Calculated properties

| formula | symmetry | case | functional | remark | result |
|---|---|---|---|---|---|
| the gas-phase dissociative electron attachment e⁻ + SnH3(SiH3) → SnH2(SiH3)⁻ + H | - | - | B2GP-PLYP-D3(BJ)//ωB97X-D3(BJ) | not checked against measurements | 0 K thermochemical threshold energy 0.96 eV |
| Σ3 (112)[1-10] symmetric tilt grain boundary in CsCl-type NiAl with interstitial F | - | optimal segregation site, A = 0.80 nm² per solute atom | DFT (r2SCAN) | - | smallest F-Al spacing around the F solute 1.75 angstrom; smallest F-Ni spacing around the F solute 2.31 angstrom; Bader charge on the F solute atom -1.04 e; atomic volume of the F solute (Voronoi) 10.0 Å³ |
| iPrOH adsorbed on bare Ta(110) | - | coverage 0.81 per nm², intact | rev-vdW-DF2 | at best metastable, as a reacted form is lower in r2SCAN+rVV10 | shortest bond from adsorbate O to surface Ta 2.38 angstrom |
| HfCp2Me2 adsorbed on hydroxylated monoclinic ZrO2(-111), with 4.5 bridging OH per nm² | - | non-dissociative adsorption, θ = 0.75 nm⁻² | HSE06-D3//r2SCAN+rVV10 | not checked against measurements; a bond of the surface opens | adsorption energy, defined as E(adsorbate/surface) − E(surface) − E(free adsorbate) -1.37 eV |
| pristine molybdenum (110) substrate | - | C atom (bonded to 3 H and C; one of 3 alike) of intact adsorbed NEt3, adsorbed at an areal density of 0.89/nm² | r2SCAN+rVV10 | - | length of the C–H bond 1.09 angstrom; d(C–C) 1.52 angstrom; height z (z = 0 at the top heavy atom of the adsorbate-free surface) 4.3 angstrom |
| polar dissociation of an isolated CoH(CO) molecule to Co(CO)⁺ and H⁻ by electron impact | - | - | ωB97M-V//ωB97X-D3(BJ) | not checked against measurements | 0 K thermochemical threshold energy 8.92 eV |
| gas-phase electron-impact dissociative ionization IrH(CO)3 + e⁻ → CO⁺ + IrH(CO)2 + 2e⁻ | - | - | ωB97M-V//ωB97X-D3(BJ) | not checked against measurements | 0 K thermochemical threshold energy 16.16 eV |
| antiparallel bilayer of WSe2 sliding from AbA BaB to AbA CbC stacking | - | anion positions in capital letters, lowest atomic plane first | r2SCAN+rVV10 | - | lattice constant set equal to that of the freestanding monolayer 3.303 angstrom |
| SiI4 adsorbed on Si-terminated tetragonal MoSi2(112) | - | - | r2SCAN+rVV10//rev-vdW-DF2 | the same calculation in rev-vdW-DF2 missed its lab check on binding energies; an adsorbate has partly split; some starts fell apart, so it may be short-lived | harmonic Gibbs free energy of adsorption at 10 Pa and 200 °C -0.73 eV; harmonic Gibbs free energy of adsorption at 10 Pa and 300 °C -0.48 eV; harmonic Gibbs free energy of adsorption at 10 Pa and 400 °C -0.24 eV |
| Zn/h-BN free-standing monolayer with a pentagon-heptagon grain boundary, tilt angle 21.8°, homoelemental B-B bonds (one Zn atom) | - | at the first-order saddle point of the penetration path | r2SCAN+rVV10 | - | out-of-plane position relative to the sheet center plane 0.39 angstrom; Bader charge on the Zn atom 0.66 e; Hirshfeld magnetic moment of Zn 0.00 Bohr magnetons; total spin magnetic moment 0 Bohr magnetons; shortest Zn–N interatomic distance 1.80 angstrom; shortest Zn–B interatomic distance 1.86 angstrom |
| bare a-InGaZnO4 slab | - | etch step *In + *OH + HF(g) → *In-F + H2O(g) (HF turning OH into H2O, with its F going to In; once the site has reacted with 1 HF), lateral cell area of 1.16 nm² | r2SCAN+rVV10 | one patch of a glass that a learned potential made | length of the In–F bond formed in the reaction, in the product geometry 2.14 angstrom |
| zincblende SiGe | No. 216 | complex formed by B on the Si site and a vacancy on the Si sublattice, atomically ordered alloy, global-minimum geometry for each charge state q | hybrid DFT (HSE06) | the spin is unsure; it may have changed its form; not checked against measurements | defect level (0/-1) above E_v with +2% biaxial strain in the (001) plane, in the energetically preferred orientation 0.261 eV |